Calculated properties

When nitrogen incorporated in place of oxygen in the amorphous InGaZnO4 network (O site with Ga–O = 1.86 Å, Zn–O = 1.97 Å and In–O = 2.21 Å before defect formation) is calculated with HSE06 (remark: a learned potential made the glass; not checked against measurements, and a related check on crystals missed; one site in one model), the O-vacancy filling reaction energy vs. ½N2 (q_empty = 0, q_filled = -1, EF at CBM, favorable below zero) is -0.07 eV and the O-vacancy filling reaction energy vs. ½N2 (q_empty = +2, q_filled = -1, EF at CBM, favorable below zero) is -0.24 eV.
We ran HSE06 (relaxed in HSE06) on fluorine incorporated in place of oxygen in the amorphous Ga2O3 network (O site, originally CN = 3 with r(O–Ga) = 1.85, 1.85, 1.96 Å) (remark: a learned potential made the glass; not checked against measurements; one site in one model) and found that its O-vacancy filling reaction energy vs. ½F2 (q_empty = 0, q_filled = +1, EF at CBM, favorable below zero) is -3.96 eV and its O-vacancy filling reaction energy vs. ½F2 (q_empty = +2, q_filled = +1, EF at CBM, favorable below zero) is -5.35 eV.
We ran HSE06 (relaxed in HSE06) on amorphous indium zinc oxide (2:1 In:Zn) with one O replaced by Cl (on a host O site, original nearest neighbours Zn (2.07 Å), Zn (2.10 Å), In (2.17 Å) and In (2.32 Å)) (remark: a learned potential made the glass; not checked against measurements; one site in one model) and found that its O-vacancy filling reaction energy vs. ½Cl2 (q_empty = +2, q_filled = +1, EF at CBM, favorable below zero) is -1.67 eV.
When fluorine substituting for oxygen in amorphous indium gallium zinc oxide (In:Ga:Zn = 2:1:2) (where the host O had one 1.82 Å bond to Ga and three bonds to In of 2.17, 2.27 and 2.31 Å) is calculated with r2SCAN (remark: a learned potential made the glass; not checked against measurements; one site in one model), the O-vacancy filling reaction energy vs. ½F2 (q_empty = 0, q_filled = +1, EF at CBM, favorable below zero) is -4.73 eV and the O-vacancy filling reaction energy vs. ½F2 (q_empty = +2, q_filled = +1, EF at CBM, favorable below zero) is -4.40 eV.
We ran r2SCAN on amorphous indium gallium oxide (1:5 In:Ga) with one O replaced by N (O site, originally CN = 3 with r(O–Ga) = 1.84, 1.90, 1.98 Å) (remark: a learned potential made the glass; not checked against measurements, and a related check on crystals missed; one site in one model; includes a lasting rearrangement of the glass) and found that its O-vacancy filling reaction energy vs. ½N2 (q_empty = 0, q_filled = -1, EF at CBM, favorable below zero) is -0.35 eV and its O-vacancy filling reaction energy vs. ½N2 (q_empty = +2, q_filled = -1, EF at CBM, favorable below zero) is -0.28 eV.
We ran DD-PBE0 on fluorine substituting for oxygen in amorphous indium gallium zinc oxide (In:Ga:Zn = 2:1:3) (on a host O site, original nearest neighbours Zn (1.98 Å), Zn (2.08 Å), In (2.17 Å) and In (2.22 Å)) (remark: a learned potential made the glass; not checked against measurements; one site in one model) and found that its O-vacancy filling reaction energy vs. ½F2 (q_empty = 0, q_filled = +1, EF at CBM, favorable below zero) is -4.70 eV and its O-vacancy filling reaction energy vs. ½F2 (q_empty = +2, q_filled = +1, EF at CBM, favorable below zero) is -5.06 eV.
We ran HISS on amorphous indium zinc oxide (5:1 In:Zn) with one O replaced by Cl (at an O site originally bonded to Zn at 2.04 Å, In at 2.27 Å, In at 2.32 Å, In at 2.43 Å, In at 2.53 Å) (remark: a learned potential made the glass; not checked against measurements; one site in one model) and found that its O-vacancy filling reaction energy vs. ½Cl2 (q_empty = +2, q_filled = +1, EF at CBM, favorable below zero) is -2.13 eV.
We ran DD-PBE0 on F on O's site in amorphous In-Ga oxide (In:Ga = 2:1) (mean over sites) (remark: a learned potential made the glass; not checked against measurements; the sites that gave a value needn't be typical) and found that its O-vacancy filling reaction energy vs. ½F2 (q_empty = 0, q_filled = +1, EF at CBM, favorable below zero) is -4.37 eV and its O-vacancy filling reaction energy vs. ½F2 (q_empty = +2, q_filled = +1, EF at CBM, favorable below zero) is -4.32 eV.
We ran HSE06 on amorphous indium zinc oxide (1:5 In:Zn) with one O replaced by N (O site, originally CN = 4 with r(O–Zn) = 1.94, 1.94, 2.03, 2.14 Å) (remark: a learned potential made the glass; not checked against measurements, and a related check on crystals missed; one site in one model) and found that its O-vacancy filling reaction energy vs. ½N2 (q_empty = 0, q_filled = -1, EF at CBM, favorable below zero) is 1.26 eV and its O-vacancy filling reaction energy vs. ½N2 (q_empty = +2, q_filled = -1, EF at CBM, favorable below zero) is 2.03 eV.
When fluorine substituting for oxygen in amorphous indium gallium zinc oxide (In:Ga:Zn = 2:1:1) (oxygen site, original nearest neighbors: Ga 1.87 Å, In 2.05 Å, In 2.14 Å) is calculated with HSE06 (remark: a learned potential made the glass; not checked against measurements; one site in one model), the O-vacancy filling reaction energy vs. ½F2 (q_empty = 0, q_filled = +1, EF at CBM, favorable below zero) is -3.95 eV and the O-vacancy filling reaction energy vs. ½F2 (q_empty = +2, q_filled = +1, EF at CBM, favorable below zero) is -4.95 eV.
We ran DD-PBE0 on nitrogen substituting for oxygen in amorphous indium gallium zinc oxide (In:Ga:Zn = 1:3:2) (at the oxygen position bound to gallium at 1.86, 1.87 and 2.19 Å and to indium at 2.30 Å before defect formation) (remark: a learned potential made the glass; not checked against measurements, and a related check on crystals missed; one site in one model) and found that its O-vacancy filling reaction energy vs. ½N2 (q_empty = 0, q_filled = -1, EF at CBM, favorable below zero) is -0.52 eV and its O-vacancy filling reaction energy vs. ½N2 (q_empty = +2, q_filled = -1, EF at CBM, favorable below zero) is -2.08 eV.
We ran r2SCAN on nitrogen incorporated in place of oxygen in the amorphous In2O3 network (O site, originally CN = 4 with r(O–In) = 2.12, 2.15, 2.17, 2.47 Å) (remark: a learned potential made the glass; not checked against measurements, and a related check on crystals missed; one site in one model) and found that its O-vacancy filling reaction energy vs. ½N2 (q_empty = 0, q_filled = -1, EF at CBM, favorable below zero) is 1.11 eV and its O-vacancy filling reaction energy vs. ½N2 (q_empty = +2, q_filled = -1, EF at CBM, favorable below zero) is 2.20 eV.